Calculated properties

formula & symmetry & system & method & remark & result \\
\hline
alpha-Al2O3 & R-3c & interstitial H next to interstitial H, charge -1, spin 1/2, about C1 symmetry, nucleus: O with 4 Al at 1.86 to 1.98 Å and 1 H at 2.04 Å, 2.04 Å from the atom with the most spin & r²SCAN on HSE06 geometries & this charge is never the stable one & quadrupolar coupling constant χ of oxygen-17 2.16 MHz; atomic spin population (Voronoi partitioning) 0.051 electrons \\
Ge1 Sc1 & Cmcm, no. 63 & - & r²SCAN + SOC & not checked against measurements & total Fermi surface area, summed over both spins 19.2 Å⁻²; ⟨v_F⟩ 5.13 ×10⁵ m/s; electronic density of states at the Fermi energy, N(E_F) 0.471 states/(eV atom) \\
MoO₂Cl₂_ads → MoOCl₂_ads + O_ads on silicon-terminated Mo₃Si(110) & - & - & harmonic transition-state theory on rev-vdW-DF2 & this method missed its lab check on barriers; it probably has a faster way to split & log10 of the forward rate constant in s⁻¹ at 200 °C 5.9; log10 of the forward rate constant in s⁻¹ at 300 °C 7.2; log10 of the forward rate constant in s⁻¹ at 400 °C 8.2; log10 k_b (s⁻¹ per site, unit coverages) at 300 °C 7.0; log10 of the reaction probability per gas-surface collision at 300 °C 0.0 \\
a single Mn adatom on α-cristobalite SiO2(101) with 4.9 single silanols per nm² & - & unreacted with the surface & r²SCAN+rVV10 & this method missed its lab check & single-atom adsorption strength relative to the gas-phase atom (higher = more strongly bound) 0.44 eV \\
neutral Zr atom interacting with a neutral Rh atom in vacuum & - & lowest electronic state found, relative to the separate atoms & scalar-relativistic LDA & not checked against measurements & pair potential V(r) at r = 1.3 Å 33.26 eV; pair potential V(r) at r = 1.4 Å 16.43 eV; pair potential V(r) at r = 1.5 Å 6.042 eV; pair potential V(r) at r = 1.6 Å -0.254 eV; pair potential V(r) at r = 1.8 Å -6.016 eV; pair potential V(r) at r = 2 Å -7.403 eV \\
monoclinic (P21/c) HfO2 with Y on 6.25% of the cation sites and Nb on 6.25% of the cation sites & - & stress-free, one quasi-random Hf28Y2Nb2O64 cell & r²SCAN+rVV10 & not checked against measurements & mean high-frequency relative permittivity 4.67 \\
wz-AlN with a cation-site Gd concentration of 16.7% & - & (0001) film at -2% biaxial strain, one quasi-random Al40Gd8N48 cell, single domain & DFT-r2SCAN & the same calculation in r2SCAN+rVV10 missed its lab check & out-of-plane d33,f of a substrate-clamped film 3.40 pm/V \\
SiO₂ on the (001) surface of relaxed Si₀.₅Ge₀.₅ & - & model's only Si atom bonded to two O and two Si in the Si0.5Ge0.5 in a stack & PBEsol on HSE06 geometries & atoms' shifts narrowly missed their lab check; one small model of the interface; the alloy is an ordered stand-in; the frozen core made Si's shifts 12% too large in test molecules & initial-state Si 2p binding-energy shift (relative to the mean line inside the Si0.5Ge0.5) 0.52 eV \\
rutile TiO₂ & - & point defect Hᵢ & DD-RSH-CAM & not checked against measurements & donor level (+/0) above E_v 3.40 eV; donor level (+/0) below E_c 0.68 eV \\
As2 Cs1 Ru2 & I4/mmm, no. 139 & r2SCAN structure & HSE06 + Boltzmann transport with a constant mean free path & the same calculation in r2SCAN missed its lab check; so anisotropic that a polycrystal's value can lie far from the mean & ordinary low-field Hall coefficient R_H for B ∥ a at 295 K (negative for electrons) 5.19 ×10⁻¹⁰ m³/C; R_H (ordinary, B → 0, B ∥ c, T = 295 K, negative if electron-like) 6.83 ×10⁻¹⁰ m³/C; 295 K ordinary Hall coeff. (low field, avg. over directions, − for electrons, + for holes) 5.74 ×10⁻¹⁰ m³/C \\
gaseous RuMe(CO) & - & name: carbonyl(methyl)ruthenium & ωB97M-V//ωB97X-D3(BJ) & not checked against measurements & vertical ionization potential 7.59 eV; adiabatic IE 7.40 eV \\
Ba3 Cd2 Sb4 & C2/m, no. 12 & r2SCAN structure, axes b < c < a & r²SCAN + Boltzmann transport with a constant mean free path & not checked against measurements; without dispersion, so weakly bound layers or chains may lie too far apart; its Fermi surface is small, so slight doping could change this greatly & relative resistivity change in a transverse magnetic field (orbital effect, averaged over three axes, B times mean free path of 100 T nm) 7.0 %; relative resistivity change in a transverse magnetic field (orbital effect, averaged over three axes, B times mean free path of 1000 T nm) 170 %; longitudinal orbital MR ratio [ρ(B) − ρ(0)]/ρ(0) at Bℓ = 100 T nm, three-axis mean 4.3 %; longitudinal orbital MR ratio [ρ(B) − ρ(0)]/ρ(0) at Bℓ = 1000 T nm, three-axis mean 56 % \\
non-crystalline SiC hydrogenated to 42 at.% H (cell formula Si₄₀C₄₄H₆₀) & - & reaction Si-CH3 + H2O → Si-OH + CH4 of one molecule with one Si-CH3 bond, at one 1.88 Å bond picked as typical, with the attacked Si bonded to 4 C, and the leaving C to 3 H and 1 Si at angles of 106°, 108° and 120° to the bond & PBE0-D3(BJ) on r²SCAN+rVV10 geometries & the same calculation in r2SCAN+rVV10 missed its lab check on reaction energies; the glass is a bond-switching model & reaction energy ΔE (from the isolated molecule and bare glass, byproduct released as gas, negative if favorable) -1.09 eV \\
isolated Fe atom on a single MoS₂ layer & - & - & transition-state theory on r²SCAN+rVV10 & this method missed its lab check on barriers & site-to-site jump frequency per path along the easiest direction at 25 °C 0.57 s⁻¹; site-to-site jump frequency per path along the easiest direction at 100 °C 240 s⁻¹; site-to-site jump frequency per path along the easiest direction at 250 °C 240000 s⁻¹; site-to-site jump frequency per path along the easiest direction at 400 °C 1.1e+07 s⁻¹ \\
loss of one H atom from adsorbed SiH₂ to the Ru(10-11) surface, leaving SiH* and H* & - & - & harmonic transition-state theory on r²SCAN+rVV10//rev-vdW-DF2 & the same calculation in rev-vdW-DF2 missed its lab check on barriers & log10 of the forward rate constant in s⁻¹ at 200 °C 12.9; log10 of the forward rate constant in s⁻¹ at 300 °C 13.0; log10 of the forward rate constant in s⁻¹ at 400 °C 13.1; log10 k_b (s⁻¹ per site, unit coverages) at 300 °C 5.0 \\
zinc-blende ZnSe & F-43m & Ge on Zn's site & G0W0@r²SCAN + r²SCAN relaxation energies & the host's gap may be too narrow; not converged with the cell's size; not checked against measurements & double donor level (2+/+) above E_v 1.25 eV; donor level (+/0) above E_v 1.49 eV \\